Crystal, Symmetry, Case, Theory, Remark, Formation energy [eV]
orthorhombic MgCaSrPAs, Cmc21, "neutral V_{Sr}, supercell size: 60 atoms, reference: pure elements", MACE-MPA-0 (machine-learned potential), -, 3.28
tetragonal YSeF, P4/nmm, "neutral V_{Y}, supercell size: 24 atoms, reference: pure elements", r2SCAN, -, 8.54
cubic V4ZrHf, F-43m, "neutral v_{Hf}, supercell size: 24 atoms, reference: pure elements", PET-MAD-S 1.6 (machine-learned potential), -, 3.79
cubic AgMgP, F-43m, "neutral P_{Mg}, supercell size: 24 atoms, reference: pure elements", PBEsol, -, 3.06
orthorhombic BiSbTe, Pnma, "neutral V_{Bi}, supercell size: 24 atoms, reference: pure elements", HSE06, doubtful: it includes the strain energy of another functional's geometry, 1.42
tetragonal AlNb2Zr, P4/mmm, "neutral V_{Zr}, supercell size: 32 atoms, reference: pure elements", HSE06, doubtful: it includes the strain energy of another functional's geometry, 3.28
Co2Al3Si, Fd-3m, "neutral C interstitial, 24-atom cell, from the pure elements", HSE06, doubtful: it includes the strain energy of another functional's geometry, 2.96
triclinic Sn3Ge9Si2, P1, "neutral V_{Ge} (site 4 of 9), supercell size: 28 atoms, reference: pure elements", BEEF-vdW, doubtful: it includes the strain energy of another functional's geometry, 1.34